## HfSTe, Bi at the Te position in a sheet, substituted fraction x = 1/12
PBEsol results
remark: doubtful
work function: 4.76 eV

## Ag<sub>3</sub>Sb (1 0 0) surface (Pmmn), slab thickness = 7.4 Å
PBE results
work function: 4.56 eV

## SnSiS<sub>2</sub>Te<sub>2</sub> (Pm), nanosheet, 2 monolayers
r²SCAN+rVV10 results
remark: doubtful
work function: 5.26 eV

## Nb, (001) film, about 12 Å thick
LDA results
work function: 3.85 eV

## pyrochroite H2MnO2 (P-3m1), sheet, 1 layer
LDA results
remark: not the ground state
work function: 2.00 eV

## CoAuTl<sub>2</sub>Al<sub>2</sub> (11-20) surface (R-3m), slab thickness = 8.4 Å
r2SCAN results
work function: 4.34 eV

## VPtNi (0 1 0) surface (Imm2), slab thickness = 7.3 Å
PBE results
work function: 4.55 eV

## hexagonal Pd2Ge (P-62m), (10-10) surface, 17.3 Å film
LDA results
work function: 5.02 eV

## Ga<sub>2</sub>Al<sub>3</sub> (0 1 0) surface (Immm), slab thickness = 6.2 Å
rSCAN results
work function: 4.59 eV

## LaNi2B2C (I4/mmm), (100) surface, 7.6 Å film
r²SCAN+rVV10 results
work function: 3.83 eV

## zinc-blende TaC (1 1 0) surface, slab thickness = 17.0 Å
r²SCAN+rVV10 results
work function: 4.19 eV
measured: TaC (Fm-3m): work function 3.8 eV

## Hf<sub>3</sub>Ge<sub>2</sub> (1 0 0) surface (P4/mbm), slab thickness = 10.7 Å
PBEsol results
work function: 3.93 eV

## SnGe (10-10) surface (P6<sub>3</sub>/mmc), slab thickness = 10.1 Å
LDA results
work function: 4.25 eV

## CuSe2 (Pnnm), (010) surface, 15.3 Å film
PBEsol results
work function: 5.03 eV

## LiFeP (1 0 0) surface (P4/nmm), slab thickness = 9.1 Å
PBE results
remark: doubtful
work function: 4.23 eV

## Li<sub>2</sub>GaPTe (1 1 0) surface (P4/mmm), slab thickness = 7.6 Å
LDA results
work function: 4.71 eV